{"formula": "Ga₄N₂AsSb", "sg": "P3m1", "xc": "MACE-MPA-0 (machine-learned potential)", "heat of formation [eV atom⁻¹]": -0.11}
{"formula": "Hf₂ZrSnS₈", "sg": "C2/m", "xc": "BEEF-vdW", "remark": "doubtful: it includes the strain energy of another functional's geometry", "heat of formation [eV atom⁻¹]": -1.28}
{"formula": "Zn₂Mg₂SSe₃", "sg": "P3m1", "xc": "DFT-HSE06", "heat of formation [eV atom⁻¹]": -1.16}
{"formula": "NbMo", "sg": "Imm2", "xc": "PET-OMAD-S (machine-learned potential)", "heat of formation [eV atom⁻¹]": -0.08}
{"formula": "Pb₄HgS₅", "sg": "R3̄m", "xc": "DFT-PBEsol", "heat of formation [eV atom⁻¹]": -0.44}
{"formula": "NbSn2S4Se2", "sg": "P3m1", "xc": "rev-vdW-DF2", "heat of formation [eV atom⁻¹]": -0.43}
{"formula": "SrIn₂SnO₆", "sg": "R3̄", "xc": "DFT (LDA)", "remark": "doubtful: it includes the strain energy of another functional's geometry", "heat of formation [eV atom⁻¹]": -2.21}
{"formula": "Pb₂Zn₂SeTe₃", "sg": "P3m1", "xc": "r2SCAN-L", "remark": "doubtful: it includes the strain energy of another functional's geometry", "heat of formation [eV atom⁻¹]": -0.34}
{"formula": "Zr₃VMoC₅", "sg": "Cm", "xc": "MS0", "remark": "doubtful: it includes the strain energy of another functional's geometry", "heat of formation [eV atom⁻¹]": -0.48}
{"formula": "C9H7Sb3", "sg": "P-1", "xc": "DFT (LDA)", "remark": "doubtful: it includes the strain energy of another functional's geometry", "heat of formation [eV atom⁻¹]": 0.42}
{"formula": "CeZnGe", "sg": "P63/mmc", "xc": "DFT-HSE06", "remark": "doubtful", "heat of formation [eV atom⁻¹]": -1.01}
{"formula": "BaCaCdP₂", "sg": "Cmc2₁", "xc": "DFT-r2SCAN", "heat of formation [eV atom⁻¹]": -1.12}
{"formula": "Pd₂SbTe₃", "sg": "P3̄m1", "xc": "SG4", "heat of formation [eV atom⁻¹]": -0.36}
{"formula": "Ti₂MnRh₂CoAl₂", "sg": "P4̄m2", "xc": "DFT-PBEsol", "heat of formation [eV atom⁻¹]": -0.77}
{"formula": "CsKLaBiTe₄", "sg": "P2/m", "xc": "DFT-HSE06", "heat of formation [eV atom⁻¹]": -1.17}
{"formula": "Al₂Bi₂Se₅", "sg": "P3̄m1", "xc": "DFT-r2SCAN", "remark": "doubtful: it includes the strain energy of another functional's geometry", "heat of formation [eV atom⁻¹]": -0.49}
{"formula": "Sn₃Cd₂S₅", "sg": "R3m", "xc": "vdW-DF-C09", "remark": "doubtful: it includes the strain energy of another functional's geometry", "heat of formation [eV atom⁻¹]": -0.65}
{"formula": "HfTi2PdNi3As4", "sg": "Pm", "xc": "DFT-r2SCAN", "heat of formation [eV atom⁻¹]": -0.78}
{"formula": "SrCoGaO6", "sg": "P-31c", "xc": "DFT-PBEsol", "heat of formation [eV atom⁻¹]": -1.35}
{"formula": "magnesium gallate", "sg": "R3m", "xc": "LAK", "remark": "doubtful: it includes the strain energy of another functional's geometry", "heat of formation [eV atom⁻¹]": -2.46}
{"formula": "TiWPt₂Al₄", "sg": "Pmm2", "xc": "PET-MAD-S 1.6 (machine-learned potential)", "heat of formation [eV atom⁻¹]": -0.53}
{"formula": "ZrPd2Ga", "sg": "Fm-3m", "xc": "DFT-HSE06", "remark": "doubtful: it includes the strain energy of another functional's geometry", "heat of formation [eV atom⁻¹]": -0.89}
{"formula": "PdNiIn₂Bi", "sg": "P3m1", "xc": "DFT-PBEsol", "heat of formation [eV atom⁻¹]": -0.18}
{"formula": "Hf₃Fe", "sg": "Pm3̄n", "xc": "AM05", "remark": "not the ground state", "heat of formation [eV atom⁻¹]": 0.13}
{"formula": "C₂₄H₁₅F₆O₈PS₈", "sg": "P1̄", "xc": "r2SCAN+D3(BJ)", "heat of formation [eV atom⁻¹]": -0.52}
{"formula": "Ca₂FeNi₃P₄", "sg": "P4̄m2", "xc": "DFT-PBEsol", "remark": "not the ground state", "heat of formation [eV atom⁻¹]": -0.87}
{"formula": "Al₅P₂As₂Sb", "sg": "C2", "xc": "DFT-PBEsol", "heat of formation [eV atom⁻¹]": -0.41}
{"formula": "La₂Pt₂Pd₂P₃", "sg": "I4̄m2", "xc": "optB88-vdW", "remark": "doubtful: it includes the strain energy of another functional's geometry", "heat of formation [eV atom⁻¹]": -1.16}
{"formula": "CdSbP", "sg": "R3m", "xc": "RPA@r2SCAN", "remark": "doubtful: it includes the strain energy of another functional's geometry", "heat of formation [eV atom⁻¹]": 0.18}
{"formula": "Au2CuTiTe4", "sg": "I-42m", "xc": "vdW-DF2", "remark": "doubtful: it includes the strain energy of another functional's geometry", "heat of formation [eV atom⁻¹]": -0.02}
{"formula": "TiSiC₂", "sg": "R3m", "xc": "vdW-DF-cx", "heat of formation [eV atom⁻¹]": -0.11}
{"formula": "CdInBiTe", "sg": "R3m", "xc": "DFT-PBEsol", "heat of formation [eV atom⁻¹]": -0.14}